Simulation summary

Crystal, Space group, Theory, Remark, Magnetic moment [Bohr magnetons per atom]
SiTi₂, "I4/mmm, No. 139", DFT-PBEsol, -, 0.00
AlNaTe₂, "I4̄2d, No. 122", r²SCAN+rVV10, -, 0.00
Mo9Se11, P63/m, DFT (r2SCAN), -, 0.00
HfNb2C3, P-3m1, DFT (r2SCAN), -, 0.00
Co₆Fe₅Si, "Immm, No. 71", DFT (r2SCAN), -, 2.11
YScO2(O2), Cm, hybrid DFT (HSE06), -, 0.00
Ir₈La₃Li, "R3m, No. 160", DFT (r2SCAN), the magnetic order is undecided, 0.05
aluminum arsenite, "Pnma, No. 62", DFT (r2SCAN), -, 0.00
BSe₃Y₄, "Cmmm, No. 65", DFT (r2SCAN), -, 0.00
AlCuSTe, "I2₁2₁2₁, No. 24", hybrid DFT (HSE06), -, 0.00
BaCuGa, "P6₃/mmc, No. 194", DFT (r2SCAN), the magnetic order is undecided, 0.00
YbVO3, Pnma, DFT (r2SCAN), -, 0.20
NaORb, "P4/nmm, No. 129", r²SCAN+rVV10, -, 0.00
CHfNTi, "R3m, No. 160", r²SCAN+rVV10, -, 0.00
HfMnSi, "Pnma, No. 62", DFT (r2SCAN), -, 0.00
Mg₃SSe₂, "Cc, No. 9", hybrid DFT (HSE06), -, 0.00